Q: What does r²SCAN give for a neutral B monovacancy in hexagonal calcium vanadium boride (CaVB$_4$) [P6/mmm] (supercell size: 24 atoms)?
A: The N(E) within ~0.4 eV of E$_F$ is 0.348 states/eV per atom.

Task: estimate the SevenNet-l3i5 (machine-learned potential) result for CsPbInBr5Cl [P1].
Answer: bulk elastic modulus 8 GPa

Q: What does vdW-DF3-opt1 give for a neutral Ti monovacancy (site 2 of 4) in monoclinic Ti$_4$Nb$_3$ intermetallic [P2$_1$/m] (Nb-rich environment, 28 atoms per supercell) (remark: doubtful: it includes the strain energy of another functional's geometry)?
A: The ΔE$_f$ is 2.0 eV.

Task: estimate the r²SCAN+rVV10 result for SnCdSCl2 [Cmcm].
Answer: cell parameter a 3.983 Å, unit cell dimension b 12.95 Å, lattice constant c 9.547 Å, density ρ 4.506 g/cm3, mean nearest-neighbor separation 2.639 Å and mean spacing of neighbouring layers 6.475 Å
Measurements on SnCdSCl2 (orthorhombic) find a density of 4.491 g/cm³ (calculated from X-ray cell).

Task: estimate the r²SCAN+rVV10 result for Cd replacing Na in monoclinic sodium thorium silver selenide (Na$_2$ThAg$_2$Se$_4$) [C2/m] (1 out of 8).
Answer: calculated maximum gap around the Fermi energy 0.654 eV and calculated highest occupied to lowest unoccupied eigenvalue gap 0.000 eV

Task: estimate the GGA-PBEsol result for the (1 0 0) surface plane of orthorhombic titanium tungsten nitride (TiW$_3$N$_4$) [Imm2] (thickness t = 7.1 Å).
Answer: surface energy 2.7 J/m²

Task: estimate the GGA-PBEsol result for Co replacing Ni in trigonal iridium nickel antimonide (IrNi$_2$Sb$_6$) [P$\bar{3}$1m] (1 out of 6).
Answer: N(E) within ~0.4 eV of E$_F$ 0.390 states/eV per atom

Task: estimate the HSE result for S replacing Te in rhombohedral LaTlSeTe [R3m] (S doping level: 14.3%).
Answer: calculated maximum gap around the Fermi energy 2.002 eV and calculated highest occupied to lowest unoccupied eigenvalue gap 2.002 eV